- double perovskite Ba2CaIrO6: r2SCAN ΔE for O2 release 4.06 eV per molecule, first-step weight loss due to O2 release 4.4 %
- CaCdO2 (space group R-3m): r2SCAN ΔE for O2 release 5.09 eV per molecule, first-step weight loss due to O2 release 4.3 %
- ScSnO2 (space group R-3m): r2SCAN (remark: the crystal is unstable) ΔE for O2 release 3.62 eV per molecule
- Ruddlesden-Popper Ba2RuO4: r2SCAN ΔE for O2 release 5.05 eV per molecule, first-step weight loss due to O2 release 7.3 %